With transition-state theory on RPBE with r²SCAN+rVV10's prefactor, we obtain for a single O adatom on Mg(0001) (remark: the same calculation in r2SCAN+rVV10 missed its lab check on barriers) a hopping rate per path in the easiest direction at 25 °C of 2.7 s⁻¹, a hopping rate per path in the easiest direction at 100 °C of 970 s⁻¹, a hopping rate per path in the easiest direction at 250 °C of 800000 s⁻¹ and a hopping rate per path in the easiest direction at 400 °C of 3.3e+07 s⁻¹.
With transition-state theory on r²SCAN+rVV10, we obtain for an isolated Ni adatom on Pt(111) under 1.5% biaxial compressive strain (remark: not checked against measurements) a hopping rate per path in the easiest direction at 25 °C of 2.3e+08 s⁻¹, a hopping rate per path in the easiest direction at 100 °C of 1.6e+09 s⁻¹, a hopping rate per path in the easiest direction at 250 °C of 1.4e+10 s⁻¹ and a hopping rate per path in the easiest direction at 400 °C of 4.6e+10 s⁻¹.
With transition-state theory on r²SCAN+rVV10 with RPBE's prefactor, we obtain for an isolated Co adatom on Co(0001) with 0.25 ML of Cr substituted into the surface layer (remark: not checked against measurements; the added element's arrangement is assumed) a hopping rate per path in the easiest direction at 25 °C of 3.4 s⁻¹, a hopping rate per path in the easiest direction at 100 °C of 870 s⁻¹, a hopping rate per path in the easiest direction at 250 °C of 480000 s⁻¹ and a hopping rate per path in the easiest direction at 400 °C of 1.6e+07 s⁻¹.
With transition-state theory on RPBE with r²SCAN+rVV10's prefactor, we obtain for a single Mn atom adsorbed on the Cu(100) surface at a biaxial tensile strain of 1.5% (remark: not checked against measurements) a hopping rate per path in the easiest direction at 25 °C of 130000 s⁻¹, a hopping rate per path in the easiest direction at 100 °C of 3.9e+06 s⁻¹, a hopping rate per path in the easiest direction at 250 °C of 2e+08 s⁻¹ and a hopping rate per path in the easiest direction at 400 °C of 1.7e+09 s⁻¹.
Calculations on a single Pt atom adsorbed on the Mo(110) surface at a biaxial tensile strain of 1.5% with transition-state theory on r²SCAN+rVV10 (remark: not checked against measurements) yield a hopping rate per path in the easiest direction at 25 °C of 220 s⁻¹, a hopping rate per path in the easiest direction at 100 °C of 19000 s⁻¹, a hopping rate per path in the easiest direction at 250 °C of 3e+06 s⁻¹ and a hopping rate per path in the easiest direction at 400 °C of 5.1e+07 s⁻¹.
Calculations on a single Al atom adsorbed on the Rh(111) surface at a biaxial tensile strain of 3% with transition-state theory on RPBE with PBEsol's prefactor (remark: not checked against measurements; the program warned about an electronic state) yield a hopping rate per path in the easiest direction at 25 °C of 7.5e+08 s⁻¹, a hopping rate per path in the easiest direction at 100 °C of 4.3e+09 s⁻¹, a hopping rate per path in the easiest direction at 250 °C of 3.2e+10 s⁻¹ and a hopping rate per path in the easiest direction at 400 °C of 9.5e+10 s⁻¹.
Calculations on an individual germanium adatom on the surface of monolayer 1T-PtS2 with transition-state theory on rev-vdW-DF2 with r²SCAN+rVV10's prefactor (remark: the same calculation in r2SCAN+rVV10 missed its lab check on barriers) yield a hopping rate per path in the easiest direction at 25 °C of 2.4e+10 s⁻¹ and a hopping rate per path in the easiest direction at 100 °C of 5.9e+10 s⁻¹.
Calculations on a single Au adatom on monolayer 1T-HfSe2 with transition-state theory on HSE06//r²SCAN+rVV10 with r²SCAN+rVV10's prefactor (remark: the same calculation in r2SCAN+rVV10 missed its lab check on barriers; the program warned about an electronic state; may depend on the cell and k-mesh) yield a hopping rate per path in the easiest direction at 25 °C of 3.4e+09 s⁻¹, a hopping rate per path in the easiest direction at 100 °C of 1.3e+10 s⁻¹ and a hopping rate per path in the easiest direction at 250 °C of 5.7e+10 s⁻¹.
With transition-state theory on r²SCAN+rVV10, we obtain for a single Au adatom on TiN(111), with a full layer of F in the places of the next N (remark: this method missed its lab check on barriers; the adatom is metastable, as it's lower once it enters or rearranges the surface; a lower route may have been missed; an idealized termination) a hopping rate per path in the easiest direction at 25 °C of 2e+09 s⁻¹, a hopping rate per path in the easiest direction at 100 °C of 7.2e+09 s⁻¹ and a hopping rate per path in the easiest direction at 250 °C of 3.1e+10 s⁻¹.
With transition-state theory on PBEsol with r²SCAN+rVV10's prefactor, we obtain for the Cu monomer on Al(111) with a quarter of the first-layer atoms replaced by Pd (remark: not checked against measurements; a lower route may have been missed; a lower site may have been missed; the adatom is metastable, as it's lower once it enters or rearranges the surface; the adatom is partly embedded, or the surface buckles under it; probably depends on the cell's size; the added element's arrangement is assumed) a hopping rate per path in the easiest direction at 25 °C of 0.076 s⁻¹, a hopping rate per path in the easiest direction at 100 °C of 45 s⁻¹, a hopping rate per path in the easiest direction at 250 °C of 64000 s⁻¹ and a hopping rate per path in the easiest direction at 400 °C of 3.6e+06 s⁻¹.
Calculations on a single Pt atom adsorbed on the Ru(0001) surface at a biaxial tensile strain of 1.5% with transition-state theory on r²SCAN+rVV10 (remark: not checked against measurements) yield a hopping rate per path in the easiest direction at 25 °C of 1e+06 s⁻¹, a hopping rate per path in the easiest direction at 100 °C of 1.9e+07 s⁻¹, a hopping rate per path in the easiest direction at 250 °C of 5.3e+08 s⁻¹ and a hopping rate per path in the easiest direction at 400 °C of 3.4e+09 s⁻¹.
Calculations on a single Ni adatom on Au(111) under 1.5% of biaxial tension with transition-state theory on RPBE with r²SCAN+rVV10's prefactor (remark: not checked against measurements; only a scale, as the barrier is under 3 kT) yield a hopping rate per path in the easiest direction at 250 °C of 2.6e+11 s⁻¹ and a hopping rate per path in the easiest direction at 400 °C of 4.7e+11 s⁻¹.
With transition-state theory on HSE06//r²SCAN+rVV10 with r²SCAN+rVV10's prefactor, we obtain for a single Au adatom on clean GaAs(110) (remark: the same calculation in r2SCAN+rVV10 missed its lab check on barriers) a hopping rate per path in the easiest direction at 25 °C of 7.7e+08 s⁻¹, a hopping rate per path in the easiest direction at 100 °C of 3.4e+09 s⁻¹, a hopping rate per path in the easiest direction at 250 °C of 1.8e+10 s⁻¹ and a hopping rate per path in the easiest direction at 400 °C of 4.7e+10 s⁻¹.
Calculations on an isolated Pt adatom on Ni(111) under 1.5% biaxial compressive strain with transition-state theory on r²SCAN+rVV10 with RPBE's prefactor (remark: not checked against measurements; only a scale, as the barrier is under 3 kT) yield a hopping rate per path in the easiest direction at 250 °C of 1.6e+11 s⁻¹ and a hopping rate per path in the easiest direction at 400 °C of 2.6e+11 s⁻¹.
With transition-state theory on r²SCAN+rVV10, we obtain for an isolated Al adatom on fully H-terminated diamond(111), one H per top C atom (remark: this method missed its lab check on barriers; a lower point lies beside this saddle; the prefactor is assumed, and may be tenfold off; only a scale, as the barrier is under 3 kT) a hopping rate per path in the easiest direction at 25 °C of 5.5e+12 s⁻¹, a hopping rate per path in the easiest direction at 100 °C of 7.1e+12 s⁻¹, a hopping rate per path in the easiest direction at 250 °C of 1e+13 s⁻¹ and a hopping rate per path in the easiest direction at 400 °C of 1.3e+13 s⁻¹.
Calculations on a single In adatom on Ge(100)-(2×1), with one H on each dimer atom with transition-state theory on HSE06//r²SCAN+rVV10 with r²SCAN+rVV10's prefactor (remark: the same calculation in r2SCAN+rVV10 missed its lab check on barriers; may depend on the cell and k-mesh) yield a hopping rate per path in the easiest direction at 25 °C of 2.2e+08 s⁻¹, a hopping rate per path in the easiest direction at 100 °C of 1.1e+09 s⁻¹, a hopping rate per path in the easiest direction at 250 °C of 7.3e+09 s⁻¹ and a hopping rate per path in the easiest direction at 400 °C of 2e+10 s⁻¹.